Calculated properties

* non-crystalline Ga$_2$O$_3$, 13 non-hydroxyl O atoms (those within 4 Å of the defect) at interstitial H (charge -1; as a hydroxyl; nearest metals Ga at 2.6 Å, Ga at 2.6 Å, Ga at 2.8 Å, Ga at 2.9 Å and Ga at 3.1 Å): r2SCAN (remark: not checked against measurements; a learned potential made the glass; metals trap two of the electrons, and in HSE06 such forms are almost never as stable as charge +1; includes a lasting rearrangement of the glass; without the cell's charged background, about 0.2 eV higher per unit of positive charge) average O 1s XPS binding-energy shift (initial-state approximation, referenced to the same atoms without the defect) 0.04 eV
* amorphous InGaZnO4 of low density (4.75 g/cm³), O atom (bonded to 3 Ga; 2.97 Å from the defect) at an O vacancy holding two H (charge +2; as one H on metal and a hydroxyl; the missing O was bonded to 1 Ga and 2 Zn; nearest metals Ga at 1.8 Å, Zn at 2.5 Å, Zn at 2.8 Å, In at 3.1 Å and Ga at 3.7 Å): HSE06 on r2SCAN geometries (remark: such values missed their lab check; a learned potential made the glass) NQCC C_Q for ¹⁷O 5.44 MHz
* Cu [Fm-3m], freestanding 0.72 nm thick membrane with (100) surface orientation, made, thickness: 4 atomic layers, top-side adsorbate: ordered Cl at 7.8 atoms/nm², temperature: 300 K, transport direction: [001]: RPBE on rescaled r2SCAN geometries (remark: not checked against measurements) ballistic conductance per width G/W at -0.2 eV relative to the Fermi level 6.87 G₀/nm, ballistic conductance per width G/W at -0.1 eV relative to the Fermi level 6.97 G₀/nm, ballistic conductance per width G/W at +0.1 eV relative to the Fermi level 5.57 G₀/nm, ballistic conductance per width G/W at +0.2 eV relative to the Fermi level 5.50 G₀/nm
* formation of cyclo[C(CHCH$_2$)CHCHCHCH]* and H* from cyclo[C(CHCH$_3$)CHCHCHCH]* on the Ir(211) facet: RPBE//rev-vdW-DF2 barrier height from the adsorbed reactant to the transition state 0.51 eV, E$_a$,app (from the gas-phase reactant) -1.61 eV
* H$_2$S adsorbed on bare Ge(111), with adatoms and rest atoms (2×2), coverage 0.60 per nm², reacted: split into SH (on Ge) and H (on Ge), 1 S-H bond opened: rev-vdW-DF2//r2SCAN+rVV10 (remark: the same calculation in r2SCAN+rVV10 missed its lab check; other products may be lower) reactive chemisorption energy, gas-phase reference (negative = exothermic) -1.49 eV
* wurtzite ZnO, $\mathrm{F_{O}}$ defect, charge +1, atom: O with 4 Zn at 1.93 to 1.99 Å, 3.2 Å from the defect: PBEsol ΔSCF on r2SCAN geometries (remark: such values missed their lab check) O 1s core-level binding energy shift from the defect-free crystal 0.51 eV
* the aqueous equilibrium [SbF(OH)5]⁻ ⇌ [SbOF(OH)4]²⁻ + H⁺: r2SCAN-D4/SMD//B3LYP-D4 with no outer waters and a literature proton hydration energy (remark: the same calculation in ωB97M-V/SMD missed its lab check; the method's mean absolute error on like measurements is 4.0 log units) dissociation constant (pKa, 25 °C) 21.1
* non-crystalline In$_2$O$_3$, In atom (bonded to 6 O; to 5 O without the defect; 2.55 Å from the defect) at interstitial H (charge -1; as a hydroxyl; nearest metals In at 2.4 Å, In at 2.5 Å, In at 2.6 Å, In at 2.8 Å and In at 3.1 Å): r2SCAN (remark: such values missed their lab check, which had only other elements; a learned potential made the glass; the structure isn't a minimum in HSE06; metals trap two of the electrons, and in HSE06 such forms are almost never as stable as charge +1; includes a lasting rearrangement of the glass; the sign means little, as η is near 1) quadrupole coupling constant C_Q of ¹¹⁵In 140 MHz, asymmetry parameter of the nuclear quadrupole interaction 0.93
* splitting of adsorbed RuF into ruthenium and fluorine adatoms on the (0001) face of ruthenium already covered with 15.7 silicon atoms per square nanometer, slab cell with a surface area of 1.02 nm²: harmonic transition-state theory on optB88-vdW//rev-vdW-DF2 (remark: the same calculation in rev-vdW-DF2 missed its lab check on clean surfaces' barriers; the barrier may be too high, as the path starts above the reactants' lowest state; the saddle has no imaginary mode on a rigid slab; the layer is metastable; an earlier saddle may be higher) decadic logarithm of the forward rate coefficient in s⁻¹ at 200 °C 6.9, decadic logarithm of the forward rate coefficient in s⁻¹ at 300 °C 7.9, decadic logarithm of the forward rate coefficient in s⁻¹ at 400 °C 8.5, log10(k$_{rev}$/s⁻¹) at 300 °C, per site at unit coverages 7.8
* Si-terminated bare CoSi$_2$(111) surface (outermost trilayer Si-Co-Si), surface Co atom (bonded to 7 Si, and to Cl of the adsorbate; 0.5 Å below the adsorbate-free surface's top heavy atom) beside reacted SiH2Cl2 (split into ClH2Si (on Co and Si) and Cl (on Co and Si)), coverage 0.91 × 10¹⁴ cm⁻²: RPBE ΔSCF on r2SCAN+rVV10 geometries (remark: its lab check passed, but had no case like this; other products may be lower) XPS chemical shift of Co 2p3/2 from the substrate component -0.30 eV
* gaseous Si2Cl6, name: hexachlorodisilane (HCDS): binary-encounter-Bethe (BEB) theory on Hartree-Fock orbitals with an ωB97M-V threshold (remark: not checked against measurements) σ$_{ion}$ (total, electron impact, 12 eV) 0.191 Å², σ$_{ion}$ (total, electron impact, 15 eV) 1.78 Å², σ$_{ion}$ (total, electron impact, 20 eV) 7.13 Å², σ$_{ion}$ (total, electron impact, 30 eV) 14.8 Å², σ$_{ion}$ (total, electron impact, 50 eV) 21.0 Å², σ$_{ion}$ (total, electron impact, 70 eV) 22.2 Å²
* (101) surface of low cristobalite (SiO$_2$) carrying 2.4 Me3SiO and 2.4 OH groups per nm², band of the umbrella of CH3 bonded to Si (12 modes per cell), 1.6 nm² per periodic cell: r2SCAN+rVV10 (remark: such values missed their lab check in r2SCAN+rVV10; one of several forms of this termination) minimum harmonic wavenumber among the band's modes 1257 1/cm, highest harmonic frequency in the band 1280 1/cm, harmonic wavenumber for polarization perpendicular to the surface 1271 1/cm, harmonic frequency for in-plane polarization 1263 1/cm
* diamond cubic Si, $\mathrm{C_{i}}$–$\mathrm{H_{i}}$ pair, charge -1, C1 symmetry, local vibrational mode: the 3rd highest of 6, a bend or wag of H across its bond to C: HSE06 at r2SCAN's lattice ω$_{harm}$ (64-site cell, 1 k-point) 957 1/cm
* β-Si3N4 [P63/m], C on Si's site next to O on N's site, charge -2, spin 1/2, on the N site with 3 Si at a mean 1.74 Å, about C1 symmetry, nucleus: C with 2 N at 1.45 to 1.46 Å and 1 Si at 1.95 Å, part of the defect and with the most spin: PBEsol on HSE06 geometries carbon-13 contact hyperfine coupling 133 MHz, dipolar ¹³C hyperfine coupling constant T (A∥ = a$_{iso}$ + 2T) 68.5 MHz, net spin within the atom's Voronoi cell 0.626 electrons
* LiPt$_3$B (lithium platinum boride) [P-62m], crystal structure from r2SCAN: HSE06 + Boltzmann transport with a constant mean free path (remark: not checked against measurements) orbital contribution to the transverse MR ratio (3-axis avg., B·λ = 100 T·nm) 2.1 %, orbital contribution to the transverse MR ratio (3-axis avg., B·λ = 1000 T·nm) 57 %, longitudinal orbital magnetoresistance Δρ/ρ at Bℓ = 100 T nm, averaged over three axes 1.1 %, longitudinal orbital magnetoresistance Δρ/ρ at Bℓ = 1000 T nm, averaged over three axes 25 %
* monoclinic HfO$_2$ [P2$_1$/c], $\mathrm{Si_{Hf}}$–$\mathrm{O_{i}}$ pair, charge -1, spin 1/2, about C1 symmetry, nucleus: O with 3 Hf at 2.09 to 2.15 Å, 4.45 Å from the atom with the most spin: HSE06 (remark: this charge is never the stable one) principal component of A(¹⁷O) with the smallest absolute value -4.63 MHz, ¹⁷O HFC principal value A$_{ii}$ (second largest in magnitude) -4.69 MHz, ¹⁷O principal hyperfine coupling constant (largest in magnitude) -12.5 MHz, core-polarization contribution to the ¹⁷O isotropic hyperfine coupling constant 1.92 MHz
* the gas-phase dissociative ionization e⁻ + InBr → In + Br⁺ + 2 e⁻: PBE0-D3(BJ)//ωB97X-D3(BJ) (remark: not checked against measurements) E$_{th}$ (thermochemical, 0 K) 15.61 eV
* Mn single atom + V_S(top) in free-standing GaS monolayer, at the transition state for crossing the sheet: r2SCAN+rVV10 sheet deformation energy 2.61 eV
* V_O–2H complex near the interface of a-Al$_2$O$_3$ on a-InGaZnO$_4$, a-Al$_2$O$_3$ side of interface 2, d = 2.0 Å: r2SCAN (remark: one site in one model; one charge is only metastable; the passivant doesn't stay bonded at the defect; includes a wider rearrangement of the stack; an unsure charge correction; its depth differs with its charge; the same calculation in HSE06 missed its lab check) thermodynamic transition level ε(+4/+2) relative to the valence band maximum of amorphous InGaZnO$_4$ 1.70 eV
* Al(CH$_3$CH(CH$_2$)CH$_3$)F on the Al/Ni-terminated NiAl(110) surface: r2SCAN+rVV10//rev-vdW-DF2 (remark: the same calculation in rev-vdW-DF2 missed its lab check) formation energy w.r.t. Al(s) + CH$_4$(g) + HF(g) + H$_2$(g) -0.19 eV
* gas-phase dissociation MgMe(NH2) → MgMe + NH2: ωB97M-V//ωB97X-D3(BJ) (remark: not checked against measurements) ΔE$_{diss}$(0 K) 3.67 eV
* one Mg atom on free-standing monolayer 1T-ZrS2 with one S vacancy in the upper face: r2SCAN+rVV10 (remark: this method missed its lab check) saddle-point energy for permeation relative to the free atom 0.45 eV, ΔE$_{TS}$ for passing through the sheet (ref. bulk Mg) 2.26 eV, saddle-point energy for permeation through the sheet, relative to an adatom on the pristine sheet 2.45 eV
* aqueous cleavage of the Si-Si bond of Si(OH)-Si at a corner of a ten-atom cage cut from silicon and capped with H, as on a (111) face (a cluster model of silicon) by water, +3 explicit H2O, pure H2O, associative: PBE0-D3(BJ)/SMD//B3LYP-D4 (remark: this method missed its lab check) largest free energy barrier at 25 °C measured from the reactants or any preceding minimum 102.5 kJ/mol, log10 of the Eyring rate constant per bond (s⁻¹) in pure water at 25 °C -5.2
* the reaction HN(CH3)2* → N(CH3)2* + H* on Si-terminated NbSi2(10-12): optB88-vdW//rev-vdW-DF2 (remark: the same calculation in rev-vdW-DF2 missed its lab check) barrier height from the adsorbed reactant to the transition state 0.92 eV, E$_a$,app (from the gas-phase reactant) -0.27 eV